First-principles data

* NbMo3 (space group Cmmm): LDA+SOC N(E) within ~0.2 eV of E$_{F}$ 0.518 states/eV per atom, average electron speed at the Fermi level 6.976 10⁵ m/s
* TiNiSi2 (space group Pmn21): r2SCAN N(E) within ~0.2 eV of E$_{F}$ 0.335 states/eV per atom
* rutile VO2 (space group P42/mnm), +3% uniaxial strain along [100]: LDA N(E) within ~0.2 eV of E$_{F}$ 0.692 states/eV per atom, spin polarization near the Fermi level 41.42 %, max. atomic spin moment m$_{s}$ 0.815 Bohr magnetons
* MgGeSi$_{2}$As$_{4}$ (space group I$\bar{4}$): LDA N(E) within ~0.2 eV of E$_{F}$ 0.239 states/eV per atom
* Pd$_{2}$Ge (space group P6$_{3}$/mmc), under 4.5 GPa: r2SCAN N(E) within ~0.2 eV of E$_{F}$ 0.460 states/eV per atom
* ordered Sn$_{0.5}$Ge$_{0.5}$ (space group Pmna): LDA N(E) within ~0.2 eV of E$_{F}$ 0.108 states/eV per atom
* NiFe (space group R$\bar{3}$m): WC N(E) within ~0.2 eV of E$_{F}$ 1.056 states/eV per atom, average electron speed at the Fermi level 3.345 10⁵ m/s, spin polarization near the Fermi level -25.19 %, max. atomic spin moment m$_{s}$ 2.201 Bohr magnetons [experiment: Fe0.5Ni0.5 (alloy, Fm-3m): ordered moment 2.54 μB (single crystal, for Fe, 300 K, disordered, neutron scattering)]
* NbPtSSe3 (space group P3m1): RPBE N(E) within ~0.2 eV of E$_{F}$ 0.481 states/eV per atom
* TiZnGa2 (space group P4/mmm), +1% uniaxial strain along [001]: LDA N(E) within ~0.2 eV of E$_{F}$ 0.309 states/eV per atom, average electron speed at the Fermi level 6.291 10⁵ m/s
* WReSe4 (space group P-6m2): rev-vdW-DF2 N(E) within ~0.2 eV of E$_{F}$ 0.580 states/eV per atom, spin polarization near the Fermi level 12.77 %, max. atomic spin moment m$_{s}$ 0.364 Bohr magnetons
* TaO2 (space group I41/amd): r2SCAN N(E) within ~0.2 eV of E$_{F}$ 0.213 states/eV per atom
* HgLi$_{3}$ (space group I4/mmm): PBE (remark: doubtful) N(E) within ~0.2 eV of E$_{F}$ 0.430 states/eV per atom
* Ag$_{2}$CoSn (space group P4/nmm), +3.6% [001]/[110] shear strain: WC N(E) within ~0.2 eV of E$_{F}$ 0.465 states/eV per atom
* Heusler LiAg$_{2}$In: RPBE N(E) within ~0.2 eV of E$_{F}$ 0.280 states/eV per atom, average electron speed at the Fermi level 12.42 10⁵ m/s
* BeSnCTe (space group I2$_{1}$2$_{1}$2$_{1}$), under 4.5 GPa: TPSS (remark: doubtful) N(E) within ~0.2 eV of E$_{F}$ 0.140 states/eV per atom
* Ta$_{2}$NbN$_{3}$ (space group P$\bar{6}$), biaxially strained by +1% in the (0001) plane, cell otherwise fixed: PBEsol N(E) within ~0.2 eV of E$_{F}$ 0.108 states/eV per atom, strain energy 5.057 meV/atom, average in-plane stress (tensile positive) 7.319 GPa